Calculated properties

crystal & space group & case & theory & remark & result \\
\hline
PdCoP & P4/nmm & (100) slab, 3.6 Å thick film & LDA & doubtful & work function Φ 5.13 eV \\
K2SrZn2SeS3 & Cm & - & PBEsol+D3(BJ) & doubtful: it includes the strain energy of another functional's geometry & ΔH$_{mix}$ relative to K$_2$SrZn$_2$S$_4$ (C2/m) and K$_2$SrZn$_2$Se$_4$ (C2/m) -3.196 meV atom⁻¹ \\
RhIr$_3$Sr$_2$ & R$\bar{3}$m & - & OFR2 & - & mean atomic volume 18.7 Å³ per atom \\
AlNb$_2$Ta & P4/mmm & (110) slab, 7.2 Å thick film & rev-vdW-DF2 & - & calculated energy gap 0.00 eV \\
HfP$_2$O$_6$F$_2$ & P$\bar{3}$m1 & ultrathin sheet, 3-layer slab & rVV10 & - & CBM depth below vacuum 3.36 eV \\
Ti$_2$BN & Cmcm & (001) slab, 4.5 Å thick film & PBEsol & - & D(E) averaged from about 0.2 eV below to about 0.2 eV above E$_F$ 0.545 states/eV per atom \\
perovskite AlTi$_3$C & - & Nb$_\text{Al}$, 25% Nb-doped & r2SCAN & - & unit-cell parameter a 4.190 Å; mean dopant–neighbour distance over the 12 closest atoms 2.955 Å; volumetric strain based on volume per atom 1.697 % \\
SrCaPd4In2 & P-6m2 & neutral In vacancy, 32-atom cell & r2SCAN+SOC & - & D(E) averaged from about 0.4 eV below to about 0.4 eV above E$_F$ 0.418 states/eV per atom \\
NbRuO$_4$ & I4$_1$md & (110) slab, 7.2 Å thick film & r2SCAN & - & γ$_{surf}$ 1.40 J/m^2 \\
ordered InTe$_{0.75}$S$_{0.25}$ & Fmm2 & - & HSE06 & - & calculated energy gap 0.37 eV \\
ordered Si$_{0.5}$Ge$_{0.4}$Sn$_{0.1}$ & Cm & neutral v$_\text{Ge}$ (next to 1 Ge, 2 Si and 1 Sn), 30 atoms per supercell, pure elements as reference & r2SCAN+rVV10 & - & energy of formation 2.19 eV \\
AuBa$_2$P & R3m & - & HSE06 & - & calculated minimum direct band gap 1.457 eV \\
ordered Zr$_{0.5}$Ti$_{0.5}$SeTe & - & P$_\text{Te}$ (site 4 of 4) in a sheet, sublattice concentration 1/12 & HISS & - & D(E) averaged from about 0.4 eV below to about 0.4 eV above E$_F$ 0.084 states/eV per atom \\
BeGeSb$_2$ & I$\bar{4}$2d & (110) slab, 4.1 Å thick film & r2SCAN & - & mean nearest-neighbour distance 2.456 Å; separation of the film's two opposite outermost atomic planes 2.643 Å; minimum interatomic distance 2.395 Å \\
Li4Mg2Sn2SeS7 & P1 & - & PBEsol & - & calculated energy gap 2.33 eV \\
NiFe$_5$Hf$_6$ & C2/m & - & PBEsol+DMFT & - & maximum PM-phase persistent d-shell moment 0.273 μ_B; largest instantaneous d-shell magnetic moment 1.672 μ_B \\
GaZr$_4$N$_3$ & P6$_3$/mmc & neutral v$_\text{Ga}$, 48-atom simulation cell & HSE06 & - & D(E) averaged from about 0.4 eV below to about 0.4 eV above E$_F$ 0.267 states/eV per atom \\
ordered In$_{0.8}$Al$_{0.2}$P$_{0.8}$Sb$_{0.2}$ & Cm & - & sX-LDA & - & calculated energy gap 0.00 eV \\
MnCu2Ga3 & P4/mmm & - & MACE-MPA-0 (machine-learned potential) & - & mean atomic volume 13.8 Å³ per atom \\
AlMoHf$_6$ & I4/mmm & (100) slab, 11.3 Å thick film & HSE06 & - & work function Φ 4.06 eV \\
Mo$_3$TiS$_2$Te$_6$ & Pm & - & r2SCAN+rVV10 & - & D(E) averaged from about 0.4 eV below to about 0.4 eV above E$_F$ 0.359 states/eV per atom \\
AgPdZrMg & F$\bar{4}$3m & - & HSE06 & - & calculated energy gap 0.00 eV \\
K$_2$HTiF$_7$ & P2$_1$/m & substitutional vanadium impurity at the Ti site, sublattice concentration 1/4 & PBEsol & - & net spin magnetic moment per cell 1 μ_B; largest single-site spin moment (m$_{max}$) 0.802 μ_B \\
ordered Mg$_{0.5}$Cd$_{0.5}$S$_{0.5}$Se$_{0.5}$ & Pmc2$_1$ & - & HSE06 & - & calculated width of the largest electronic gap close to E$_F$ 2.821 eV; calculated energy separation between the highest filled and lowest empty states 2.821 eV \\